formula; symmetry; case; functional; remark; result
the gas-phase ligand exchange RuOF4 + SiCl4 → RuOClF3 + SiCl3F; -; -; PBE0-D3(BJ)//ωB97X-D3(BJ); not checked against measurements; enthalpy of reaction at 298 K -88.2 kJ mol⁻¹
Mg atom dissolved interstitially in amorphous CaMgSi₂O₆; -; charge 0, mean over cells' lowest sites; r2SCAN+rVV10 on r2SCAN geometries; "not checked against measurements; a learned potential made the glass"; "solution energy with bulk magnesium as the reference state -0.51 eV; solution energy relative to an isolated Mg atom -2.32 eV"
ZrO₂(-111) (monoclinic, hydroxylated, bridging OH at 4.5 nm⁻²); -; "Ti atom (in Cl3Ti; bonded to 3 Cl, and to 2 O of the surface) of the adsorbed product of the step O-H* + TiCl4 → O-TiCl3* + HCl, coverage 0.75 per nm²"; r2SCAN ΔSCF on r2SCAN+rVV10 geometries; "not checked against measurements; the product may have lower forms; less sure, as electrons probably drifted into a level that the hole pulls down; less sure for a transition metal in a compound"; "E_B(Ti 2p3/2) − E_B(Ti 2p3/2 of Ti bonded to 4 Cl in gas-phase TiCl₄) -2.86 eV; screening term in ΔE_B(Ti 2p3/2) relative to Ti bound to 4 Cl in TiCl₄(g) -1.20 eV"
amorphous HfO2 on amorphous SiO2; -; "O vacancy with added 2 H (charge +4; 0.3 Å into the amorphous HfO2 from the interface; nearest its centre are H at 2.2 Å, O at 2.3 Å and O at 2.3 Å) in a stack"; PBEsol on HSE06 geometries; "atoms' shifts narrowly missed their lab check; one small model of the interface; includes a wider rearrangement of the stack; an unsure alignment; the passivant doesn't stay bonded at the defect"; "initial-state O 1s core-level shift (CLS) in binding energy due to the defect for a single atom at 3.0 Å from its centre (3rd highest in value of 3 inequivalent sites there) 1.11 eV; defect-induced initial-state O 1s binding-energy shift for one atom 3.0 Å from the defect center (2nd highest value among 3 site types at that distance) 1.90 eV; defect-induced O 1s BE shift without final-state effects (one atom 3.0 Å from the defect center, maximum signed value of the 3 site types there) 2.56 eV; mean initial-state O 1s core-level shift (CLS) in binding energy due to the defect for 2 atoms at 3.1 Å from its centre 1.43 eV; defect-induced Hf 4f core-level binding-energy shift without final-state effects, for an individual atom 3.2 Å from the defect centre 1.40 eV; defect-induced Si 2p core-level binding-energy shift without final-state effects, for an individual atom 3.4 Å from the defect centre 1.17 eV"
wurtzite Zn0.67Mg0.33O with S on 8.33% of the anion sites; -; stress-free, one quasi-random Zn32Mg16O44S4 cell; DFT (r2SCAN); the same calculation in r2SCAN+rVV10 missed its lab check; "ion-clamped dielectric constant perpendicular to c 3.81; ε_∞,∥ 3.92"
near-interface Ti_Si in SiO₂/4H-SiC (polar faces); -; 1.3 Å into the 4H-SiC from interface 2, the C face, (000-1), of 4H-SiC against SiO2, at a site bonded to 4 C; hybrid DFT (HSE06); "one site in one model; one charge is only metastable; includes a wider rearrangement of the stack; not converged with the cell's size; its depth differs with its charge"; "E(-2/-3) − E_V in terms of the 4H-SiC valence band edge 4.35 eV; energy of the 4H-SiC CBM above the -2/-3 transition level -1.21 eV; (-2/-3) charge transition level above the VBM of amorphous SiO₂ 6.71 eV; (-2/-3) charge transition level below the CBM of amorphous SiO₂ 0.76 eV"
WC; P-6m2; dissolved Ir, rich limits set by the pure elements or spontaneous vacancies, ignoring other compounds; DFT (r2SCAN); "this method missed its lab check; this route is in doubt"; "equilibrium activation energy for diffusion by the C vacancy mechanism, relative to its most stable site (W-rich limit) 10.69 eV; equilibrium activation energy Q for diffusion via C vacancies in the C-rich limit, measured from its lowest-energy site 12.07 eV"
single Si vacancy in the near-interface region of SiO₂ on (111)-oriented Si; -; 1.9 Å into the Si from interface 1, at a site bonded to 4 Si; DFT (r2SCAN); "one site in one model; a nearby site is lower; a lower state of another sort isn't counted; the same calculation in HSE06 missed its lab check"; effective correlation energy U_eff at charge state 0 0.82 eV